crystal  case  theory  remark  vertical level above valence band of ZnO (charge 0 to +1) [eV]  relaxation energy after the vertical transition (charge 0 to +1) [eV]  mass-weighted displacement ΔQ between the charge states (+1/0) [amu^½ Å]
V_O near the amorphous-Al2O3/ZnO(11-20) interface  at a depth of 2.1 Å in amorphous Al2O3 from interface 1, 3-fold coordinated by Al  HSE06  one site in one model; one charge is only metastable; a charge may be bound only by the small cell; this method missed its lab check; includes rebonding  1.73  1.52  3.3